Calculated properties

Measurements on Sc2O2S (hexagonal, P63/mmc) find a formation enthalpy of -1828 kJ/mol (298 K). According to HSE, trigonal Sc2O2S in P-3m1 (remark: doubtful: it includes the strain energy of another functional's geometry) has a formation enthalpy of -3.25 eV atom⁻¹.

At the PBEsol+D3 level, orthorhombic Cu2CdGeS2Se2 in Fmm2 (remark: doubtful: it includes the strain energy of another functional's geometry) shows a formation enthalpy of -0.40 eV atom⁻¹.

At the SOGGA level, tetragonal Sc4In2O in I4/mmm shows a formation enthalpy of -1.17 eV atom⁻¹.

According to optB88-vdW, W2CrSe4Te2 in P3m1 (remark: not the ground state; doubtful) has a formation enthalpy of -0.36 eV atom⁻¹.

According to MACE-MPA-0 (machine-learned potential), orthorhombic Ti3Nb2Zn in Cmmm (remark: doubtful: it relaxed to a cell whose proportions differ from the given one's by over 8%) has a formation enthalpy of -0.06 eV atom⁻¹.

According to PET-OMat-S (machine-learned potential), AgNiAu3Sn in R3m has a formation enthalpy of 0.02 eV atom⁻¹.

According to WC, orthorhombic ordered Sr0.5Ca0.5PtGeSi2 in Amm2 has a formation enthalpy of -0.69 eV atom⁻¹.

According to PET-OMat-S (machine-learned potential), tetragonal AgCuMgSiSe4 in I-4 has a formation enthalpy of -0.51 eV atom⁻¹.

According to AM05, hexagonal CaAlAsO in P63mc (remark: doubtful: it includes the strain energy of another functional's geometry) has a formation enthalpy of -1.80 eV atom⁻¹.

At the GGA-PBEsol level, monoclinic WTi4 in C2/m shows a formation enthalpy of 0.01 eV atom⁻¹.

According to MS-B86bl, Rb3Cr3Se2S4 in P1 (remark: doubtful: it includes the strain energy of another functional's geometry) has a formation enthalpy of -0.90 eV atom⁻¹.

At the PET-OMAD-S (machine-learned potential) level, hexagonal CuInBi in P63mc shows a formation enthalpy of 0.09 eV atom⁻¹.